r²SCAN gives La2FeSi2 (C2/m, #12) an elastic constant C44 of 46.3 GPa, an elastic constant C55 of 31.3 GPa, an elastic constant C66 of 41.1 GPa, an elastic constant C15 of -7.4 GPa, an elastic constant C25 of 5.3 GPa and an elastic constant C35 of -0.8 GPa.
r²SCAN+rVV10 gives Cs2SnICl3 (I4mm, #107) a hole effective mass in the ab plane of 0.16 m0.
r²SCAN+U shifted to the HSE06 gap gives MgTaMoO6 (P42nm, #102) a calculated absorption onset relative to the band gap of 0.24 eV, a direct optical absorption onset E_onset at 10 μm⁻¹ of 3.41 eV, a 589 nm absorption coefficient due to k-conserving transitions of 2.0 per μm and a maximum theoretical PV efficiency for a 0.5-micrometer-thick absorber (direct absorption only) of 17.3 %.
r²SCAN gives MnGeO (Imm2, #44) a relative change in magnetic moment per unit volumetric strain, (dM/M)/(dV/V) of 0.24 and a bulk modulus of 69.7 GPa.
r²SCAN + SOC predicts that RhTeBr (P3m1, #156) has a r2SCAN+SOC band gap of 0.88 eV.
r²SCAN gives Ag4Al7 (P1, #1) a B0 of 97 GPa.
HSE06 predicts that vanadium pentachloride (P-1, #2) has a calculated smallest direct gap of 2.11 eV and a bandgap calculated with spin–orbit coupling (SOC) of 1.99 eV.
r²SCAN+rVV10 predicts that SrCa2SnS4 (P2/m, #10) has an electron band mass of 0.48 m0.
r²SCAN+rVV10 predicts that BaAu2AlSe4 (I222, #23) has a distance between the nearest aluminum and selenium atoms of 2.39 angstrom, a distance between the nearest gold and selenium atoms of 2.50 angstrom and a distance between the nearest barium and selenium atoms of 3.31 angstrom.
r²SCAN+rVV10 predicts that C16H28N2NiO8 (P-1, #2) has a C 2p orbital occupancy per atom of 2.7, an occupied C 2p band center relative to the valence band maximum of -6.29 eV, an O 2p orbital occupancy per atom of 4.6 and an occupied O 2p band center relative to the valence band maximum of -4.28 eV.
r²SCAN predicts that LaNi5P3 (Cmcm) has an imaginary part of the dielectric constant due to interband transitions at 3 eV of 9.8 and an imaginary part of the dielectric constant due to interband transitions at 5 eV of 7.6.
r²SCAN gives Ca4SiN4 (P-1, #2) a distance between the nearest silicon and nitrogen atoms of 1.77 angstrom and a distance between the nearest calcium and nitrogen atoms of 2.32 angstrom.
r²SCAN predicts that Cm3P2S (Immm) has a plasma energy of 3.18 eV, a r.m.s. Fermi speed of 5.87 ×10⁵ m/s, a ρλ of 29.4 ×10⁻¹⁶ Ω m², a minimum unscreened plasma frequency of 2.36 eV, a highest plasma frequency ωp in any direction of 3.59 eV and a resistivity–mean free path product along the best axis of 23.5 ×10⁻¹⁶ Ω m².
r²SCAN+rVV10 predicts that C26H20N2O2S4 (P-1, #2) has an effective mass of holes at 5° to the a-axis of 3.2 m0 and an effective mass of holes at 3° to the b-axis of 6.3 m0.
r²SCAN gives YPd9Au2 (P4/mmm, #123) a CIE 1976 lightness of 80, a colour parameter a* of 5, a CIE b* of 3 and a C* value in CIELAB color space of 5.
r²SCAN+U predicts that Ra6PuO8 (Fm-3m) has a Pu local moment of 3.60 μ_B.